First-principles data

GGA-PBEsol predicts that P(As) in Ca2Rh2As [No. 2] (1/6 substitution) has a density of states within about 0.4 eV of the Fermi level of 0.363 states/eV per atom.
r²SCAN gives Fe9AlGa2 [No. 164] a density of states within about 0.4 eV of the Fermi level of 0.458 states/eV per atom, a spin polarisation near the Fermi level of -45.74 %, a shear modulus (Hill average) of 52.01 GPa, a Young's modulus (Hill average) of 141.6 GPa, a largest spin moment on one atom of 2.583 μB and an energy of mixing from Fe3Ga and Fe3Al in the Pm-3m structure of 1.403 meV/atom.
rVV10 gives Cr substituting for Hf in HfSe3 [P21/m] (1 in 8) a density of states within about 0.4 eV of the Fermi level of 0.153 states/eV per atom, a spin polarisation near the Fermi level of 8.94 %, a net spin moment of the cell of 2.024 μB and a largest spin moment on one atom of 2.336 μB.
SCAN predicts that Zr4Ta2C5 [No. 12] has a density of states within about 0.4 eV of the Fermi level of 0.274 states/eV per atom.
GGA-PBEsol gives Ru(Co) in PuCo2 [No. 227] (1/16 substitution) (remark: doubtful) a density of states within about 0.4 eV of the Fermi level of 2.259 states/eV per atom, a spin polarisation near the Fermi level of 71.16 %, a net spin moment of the cell of 26.18 μB and a largest spin moment on one atom of 4.474 μB.
HSE gives TiMo7 [No. 166] a density of states within about 0.4 eV of the Fermi level of 0.406 states/eV per atom.
HSE predicts that O(N) in MgY2AlN [No. 123] (1/8 substitution) has a density of states within about 0.4 eV of the Fermi level of 0.208 states/eV per atom.
HSE gives Au(Sn) in hexagonal Ti3Sn (1/6 substitution) a density of states within about 0.4 eV of the Fermi level of 0.666 states/eV per atom.
r²SCAN+D3(BJ) gives Ti3Sn6S6P2Se10 [Cm] (middle pair) a density of states within about 0.4 eV of the Fermi level of 0.372 states/eV per atom.
MS2 predicts that Ta2AlRh5 [P4/mmm] (far pair) has a density of states within about 0.4 eV of the Fermi level of 0.357 states/eV per atom.
r²SCAN+SOC gives Pt9Zn2Sn [P4/mmm] a density of states within about 0.4 eV of the Fermi level of 0.677 states/eV per atom.
vdW-DF2 predicts that Ni7Zn [No. 225] has a density of states within about 0.4 eV of the Fermi level of 1.300 states/eV per atom, a spin polarisation near the Fermi level of -38.52 % and a largest spin moment on one atom of 0.456 μB.
EV93 gives Ta4CuGa [P4/mcc] a density of states within about 0.4 eV of the Fermi level of 0.719 states/eV per atom.
HSEsol gives Nb(Ta) in D022 TaPd3 [No. 139] (1/9 substitution) a density of states within about 0.4 eV of the Fermi level of 0.278 states/eV per atom.
r²SCAN gives Pd7Ni5 [No. 12] a density of states within about 0.4 eV of the Fermi level of 0.872 states/eV per atom, a spin polarisation near the Fermi level of -64.13 % and a largest spin moment on one atom of 1.075 μB.
HSE gives S(N) in Sc4InGaN2 [No. 187] (1/8 substitution) a density of states within about 0.4 eV of the Fermi level of 0.377 states/eV per atom.
HSE gives a neutral In-on-La antisite in La2NiIn10 [I4/mmm] (26-atom cell) (remark: doubtful) a density of states within about 0.4 eV of the Fermi level of 0.271 states/eV per atom.
r²SCAN+rVV10 predicts that neutral Rh(Mn) in NbMnRh6 [No. 123] (supercell of 32 atoms) has a density of states within about 0.4 eV of the Fermi level of 0.883 states/eV per atom, a spin polarisation near the Fermi level of 11.75 %, a net spin moment of the cell of 12.77 μB and a largest spin moment on one atom of 4.006 μB.
r²SCAN+rVV10 predicts that ZnCrNiO4 [No. 74] has a density of states within about 0.4 eV of the Fermi level of 0.349 states/eV per atom, a spin polarisation near the Fermi level of 99.79 % and a largest spin moment on one atom of 2.318 μB.
GGA-PBEsol gives Hf2V3W4 [Immm] a density of states within about 0.4 eV of the Fermi level of 0.989 states/eV per atom and an energy of mixing from Hf5W4 and V5W4 in the I4/mmm structure of 33.10 meV/atom.
SCAN gives Ge3Si2C [No. 119] a density of states within about 0.4 eV of the Fermi level of 0.052 states/eV per atom.
TPSS predicts that O(N) in ZrNbCN [No. 156] (dopant: O, 25%) has a density of states within about 0.4 eV of the Fermi level of 0.313 states/eV per atom.
GGA-PBEsol gives As(Se) (next to 1 Hf and 2 Ti) in a sheet of Hf2Ti2VSe10 (dopant: As, 5%) a density of states within about 0.4 eV of the Fermi level of 0.367 states/eV per atom.
AM05 gives CrB-type MnB a density of states within about 0.4 eV of the Fermi level of 0.684 states/eV per atom, a spin polarisation near the Fermi level of 27.70 % and a largest spin moment on one atom of 1.670 μB.
TASK predicts that InSb [Cmcm] has a density of states within about 0.4 eV of the Fermi level of 0.335 states/eV per atom.
r²SCAN+SOC predicts that ZrTa2Ir9 [No. 123] has a density of states within about 0.4 eV of the Fermi level of 0.457 states/eV per atom.
HISS predicts that Cd(Sn) in ZrIrSn [No. 190] (1/12 substitution) has a density of states within about 0.4 eV of the Fermi level of 0.241 states/eV per atom.
GGA-PBEsol gives Pd(Cu) in TaRhCu4 [No. 216] (dopant: Pd, 25%) a density of states within about 0.4 eV of the Fermi level of 0.555 states/eV per atom.
r²SCAN gives neutral V(Rh) in CrFe4Rh [No. 216] (supercell of 24 atoms) a density of states within about 0.4 eV of the Fermi level of 1.086 states/eV per atom, a spin polarisation near the Fermi level of 12.27 % and a largest spin moment on one atom of 3.223 μB.
r²SCAN+D3(BJ) gives a neutral Bi vacancy (site 1 of 2) in BaBi4O6Cl2 [I4/mmm] (26-atom cell) a density of states within about 0.4 eV of the Fermi level of 0.684 states/eV per atom.
r²SCAN predicts that neutral V(As) (site 2 of 3) in Zr2CuAs4 [No. 115] (supercell of 28 atoms) has a density of states within about 0.4 eV of the Fermi level of 0.241 states/eV per atom.
LDA gives neutral V(Sb) in Sc4SnC2Sb [No. 187] (supercell of 32 atoms) a density of states within about 0.4 eV of the Fermi level of 0.374 states/eV per atom.